Simulation summary

[PBE+D3(BJ)] ordered W0.5Mo0.5SSe (space group No. 8), 2D sheet, 2 monolayers (remark: doubtful): CBM depth below vacuum = 4.1 eV
[r2SCAN] (100)-oriented TaW surface (space group No. 65), slab thickness = 6.4 Å: surface energy = 3.8 J m⁻²
[SevenNet-0 (machine-learned potential)] AsKMg4O3 (space group No. 187): Voigt–Reuss–Hill shear modulus = 20.73 GPa, aggregate Young's modulus Y (VRH) = 54.22 GPa, elastic modulus C11 = 122.5 GPa, elastic modulus C12 = 64.97 GPa, elastic modulus C13 = 19.30 GPa, elastic modulus C33 = 45.83 GPa
[SevenNet-0 (machine-learned potential)] AlLaO4Sr (space group No. 107), Br substitutional on O (Br_O) (site 2 of 3), 1 in every 20 substituted: substitution energy = 4.0 eV
[PBE+D3(BJ)] Bi3SbTe6 (space group No. 8), 2D sheet, 2 monolayers (remark: doubtful): CBM depth below vacuum = 4.4 eV
[rev-vdW-DF2] S3Se2TeW3 (space group No. 8): lowest q = 0 optical phonon frequency ν_opt (minus sign if imaginary) = 101.2 cm⁻¹
[PBE] (0001)-oriented CrSi2-type Ge2Ta surface, slab thickness = 11.2 Å: DOS near EF (about ±0.2 eV) = 0.699 states/eV per atom
[PBEsol] CaLi2, (10-10)-oriented film, ca. 11 Å thick, outermost calcium exchanged for yttrium: mean nearest-neighbour distance = 3.125 Å, thickness between the outermost atoms = 8.739 Å, distance from a substituted site to the nearest host atom in the film = 3.230 Å
[MACE-MPA-0 (machine-learned potential)] AlB2-type B2Zr, Hf substitutional on Zr (Hf_Zr), 1 in every 8 substituted: substitution energy = -0.1 eV
[LDA] ordered SnSe0.75S1.25, 2D sheet (remark: doubtful): E_vac − E_VBM = 6.4 eV
[PET-OMAD-S (machine-learned potential)] ZrTi2N3 (space group I4/mmm), neutral Ti vacancy, 30-atom cell, from the pure elements: defect formation energy = 3.3 eV
[PBE] (100)-oriented ordered Cs0.5Rb0.5GaS2 surface (space group No. 5), slab thickness = 17.7 Å: CBM depth below vacuum = 2.5 eV